DFT results

WOF6 (Cm, No. 8), (010) surface | r2SCAN+U+rVV10 | γ_surf 0.07 J/m^2
PtNiSe2Br2 (P-3m1, No. 164), (0001) surface | r2SCAN+rVV10 | γ_surf 0.14 J/m^2